Calculations on the hexagonal Lu (101̄0) surface in P6₃/mmc (15.2 Å thick film) with PBE yield a mean distance to the nearest neighbour of 3.363 Å, a distance between the film's outermost nuclei of 12.99 Å and a shortest distance between two atoms of 3.308 Å.

With PBE, we obtain for the (11-20) surface of Mg2BeCd2Te5 in R3m (6.8 Å film) a mean distance to the nearest neighbour of 2.681 Å, a distance between the film's outermost nuclei of 5.120 Å and a shortest distance between two atoms of 2.387 Å.